O-terminated TiN(111) with 1 ML O on the sites of the next N layer and H on 1/3 of the O atoms, reaction Ru(tmm)(CO)3 → Ru(tmm)(CO)2* + CO (Ru(tmm)(CO)3 = tricarbonyl(trimethylenemethane)ruthenium) at a full inhibitor layer of trimethoxy(propyl)silane (bound by Si(nPr)(OMe)3 + H* → SiC5H13O2* + CH4O; 1.8 per nm²), surface cell area 1.62 nm²
functional: r2SCAN+rVV10
remark: not checked against measurements
energy of the adsorbed products relative to the separated reactants: 1.43 eV

amorphous-phase InGaZnO₄, O atom (bonded to 1 Ga and 2 Zn; 2.77 Å from the defect) at an O vacancy (charge 0; the missing O was bonded to 1 In and 3 Zn; nearest metals Zn at 1.7 Å, Zn at 1.9 Å, In at 2.0 Å, Zn at 2.5 Å and Ga at 3.5 Å)
functional: LAK on r2SCAN geometries
remark: such values missed their lab check; a learned potential made the glass; it may ionize in a larger cell
oxygen-17 quadrupolar coupling C_Q: 4.47 MHz

monoclinic zirconium oxide, Os_Zr, total magnetic moment 1 μB for q = +3 and 2 μB for q = +2
functional: DD-r2SCAN
remark: the host itself traps this carrier about as well
(+3/+2) charge transition level above the VBM: 0.88 eV
(+3/+2) charge transition level below the CBM: 5.13 eV

methylated amorphous SiO2 (a model of SiOCH), with 2.8 Si-CH3 and 1.4 OH per nm², tetrakis(dimethylamido)hafnium adsorbed on a full inhibitor layer of acetic acid (bound by AcOH + OH* → C2H3O2* + H2O; 0.7 per nm²), 1.45 nm² cell, gas at 10 Pa
functional: transition-state theory on rev-vdW-DF2//r2SCAN+rVV10
remark: not checked against measurements; one patch of a glass that a learned potential made; the slab may have a lower form; with estimated vibrations
log10(θ) at adsorption-desorption equilibrium for the intact molecule, 250 °C, reactions ignored: -9.2

tetragonal P42/nmc ZrO₂ co-doped with Sc on 3.12% of cation sites and F on 1.56% of anion sites, σ = 0, single SQS configuration, Zr₃₁ScO₆₃F
functional: DFT-HSE06
remark: the same calculation in r2SCAN+rVV10 missed its lab check
mean static k value at fixed strain: 55.5
minimum principal static dielectric constant (clamped, constant strain): 18.4
intermediate principal low-frequency dielectric constant at constant strain, ionic plus electronic: 68.6
largest principal low-frequency dielectric constant, clamped (fixed strain): 79.4

aqueous-phase HF attack cleaving the Ti–N linkage of the Ti(OH)₃-NH₂ cluster representing an oxidized titanium nitride surface, 3 additional explicit water molecules, 1 M etchant, pathway in which the metal first binds the incoming group
functional: LC-ωPBE-D3(BJ)/SMD//B3LYP-D4
remark: this method missed its lab check; the change with temperature is unreliable; the metal has fewer neighbors than in many solids, so may react far more easily than its film; the metal may hold too few waters; ωB97M-V's barriers on metals are below measured ones
log10(k_Eyring/s⁻¹) per bond at 80 °C with 1 mol/L etchant: 7.5

gaseous Ru(allyl), name: (allyl)ruthenium
functional: ωB97M-V without VV10//ωB97X-D3(BJ)
electric dipole moment: 2.23 D

iridium in Fm3̄m, unsupported (111) film with a thickness of 0.67 nm, made, slab of 3 atomic layers, ordered F adlayer (7.8 atoms/nm²) on the top surface
functional: DFT-r2SCAN
remark: this method missed its lab check on elements' work functions
electron work function W, mean of the top and bottom sides: 6.41 eV

baddeleyite-type hafnium dioxide, Ta_Hf, total magnetic moment 0 μB for q = +1 and 1 μB for q = 0
functional: HISS
remark: this method missed its lab check
(+1/0) charge transition level above the VBM: 5.07 eV
(+1/0) charge transition level below the CBM: 1.51 eV

adsorbate-free Mo(110) surface, ordered monolayer of the sulfonic acid C12H26O3S (R-SO3H → RSO3* + ½ H2, R = dodecyl), areal density 4.09 nm⁻², 2-molecule supercell
functional: optB88-vdW on rev-vdW-DF2 geometries
remark: not checked against measurements; noisy by about 0.05 eV
substrate workfunction (WF) before SAM deposition: 4.85 eV

4H-carborundum, Rhᵢ, total magnetic moment 0 μB for q = +3 and 1 μB for q = +2
functional: HISS
configuration coordinate displacement ΔQ for the +3/+2 transition: 0.96 amu^½ Å
ΔR_max between charge states +3 and +2: 0.10 Å

elemental silicon, (B_Si–Crᵢ) defect complex, charge 0, spin 5/2, about C3v symmetry, nucleus: Si with 4 Si at 2.34 to 2.46 Å and 1 Cr at 2.48 Å, 2.48 Å from the atom with the most spin, mean of 3 alike
functional: DD-PBE0 on HSE06 geometries
N↑ − N↓ in the atom's Voronoi cell: 0.128 electrons

elementary step SiH₃Cl* → SiH₃* + Cl* on NiSi(111) (Ni/Si termination, Si precoverage 2.6 nm⁻²), supercell area of 1.16 nm²
functional: rev-vdW-DF2
remark: this method missed its lab check on clean surfaces' barriers; the path may rise further; only an estimate, as no saddle converged
E_TS − E_IS, with the adsorbed reactant as initial state: 0.47 eV
reverse barrier referenced to the products adsorbed separately: 1.24 eV
TS energy vs. gas-phase reactant: 0.14 eV

isolated neutral H–V diatomic system, lowest-lying state found, unrestricted orbitals
functional: scalar-relativistic r2SCAN
2M_S at R = 1.2 Å: 4
2M_S at R = 1.3 Å: 4

NO* on Al-terminated θ-CuAl₂(001)
functional: optB88-vdW//rev-vdW-DF2
remark: the same calculation in rev-vdW-DF2 missed its lab check on binding energies; some starts fell apart, so it may be short-lived
Gibbs free energy change on adsorption (harmonic) at 200 °C and 10 Pa: -2.23 eV
Gibbs free energy change on adsorption (harmonic) at 300 °C and 10 Pa: -1.98 eV
Gibbs free energy change on adsorption (harmonic) at 400 °C and 10 Pa: -1.72 eV

amorphous indium gallium zinc oxide with an atomic ratio of In:Ga:Zn = 2:1:1, 18 Zn atoms, quenched sample no. 5, free of defects
functional: DFT-r2SCAN
remark: such values missed their lab check; a learned potential made the glass
mean absolute C_Q(⁶⁷Zn) (all sites): 20.0 MHz
average magnitude of C_Q(⁶⁷Zn) for the 16 Zn atoms bonded to 4 O: 19.3 MHz